DFT results

DFT-LDA gives MnFe2 in P-3m1 (+1.5% biaxial strain in the (0001) plane) a density of states within about 0.2 eV of the Fermi level of 1.428 states/eV per atom, a mean Fermi velocity of 2.540 10⁵ m/s, a spin polarisation near the Fermi level of 44.91 % and a largest spin moment on one atom of 2.013 μB.

WC predicts that tetragonal Mn2FeNi in #123 (remark: doubtful) has a density of states within about 0.2 eV of the Fermi level of 1.391 states/eV per atom and a mean Fermi velocity of 2.631 10⁵ m/s.

r2SCAN meta-GGA predicts that monoclinic In3AlN4 in #6 has a lattice constant a of 5.552 Å, a lattice constant b of 3.417 Å, a lattice constant c of 5.969 Å, a density of 6.268 g/cm³, a mean distance to the nearest neighbour of 2.021 Å and a β of the conventional cell of 90.23 °.

rev-vdW-DF2 gives trigonal ScGe2SbSe5 in #156 a volume of 24.1 Å³ per atom.

DFT (PBE) predicts that tetragonal ZrCoAs in #111 has a density of 7.186 g/cm³, a mean distance to the nearest neighbour of 2.552 Å, a lattice constant a of 6.031 Å and a lattice constant c of 5.720 Å.

r2SCAN meta-GGA gives orthorhombic TiW in #65 ([001] axis strained uniaxially by +3.6%) a density of states within about 0.2 eV of the Fermi level of 1.386 states/eV per atom and a mean Fermi velocity of 3.938 10⁵ m/s.

PBE+D3(BJ) predicts that trigonal WMo3S3Se5 in #156 (biaxial ε_∥ = -2.4%, (0001) plane) has a lattice constant a of 3.150 Å, a lattice constant c of 25.21 Å, a density of 7.382 g/cm³, a mean distance to the nearest neighbour of 2.452 Å, a shortest distance from S to its first shell of neighbours of 2.391 Å and a longest distance from S to its first shell of neighbours of 2.400 Å.

DFT (PBE) gives trigonal CSi3O8 in #156 a volume of 15.4 Å³ per atom.

DFT (PBEsol) gives rhombohedral TiV2RuO6 in #146 (biaxial ε_∥ = -0.5%, (0001) plane) a lattice constant a of 4.857 Å, a lattice constant c of 14.50 Å, a density of 5.830 g/cm³, a mean distance to the nearest neighbour of 1.952 Å, a shortest distance from Ti to its first shell of neighbours of 1.927 Å and a longest distance from Ti to its first shell of neighbours of 2.058 Å.

r2SCAN meta-GGA predicts that cubic BaSrHfTiO6 in #216 has a volume of 13.3 Å³ per atom.

DFT (PBE) gives tetragonal IrCuAl2 in #123 an elastic constant C13 of 139.1 GPa, an elastic constant C33 of 195.7 GPa, an elastic constant C44 of 108.4 GPa, a Poisson's ratio (Hill average) of 0.305, a longitudinal speed of sound in a polycrystal of 5.242 km/s and a transverse speed of sound in a polycrystal of 2.778 km/s.

r2SCAN+rVV10 gives trigonal Se in P3221 (-1.2% biaxial strain in the (0001) plane) an energy relative to the unstrained cell of 0.532 meV/atom and a mean in-plane stress, positive in tension of -0.277 GPa.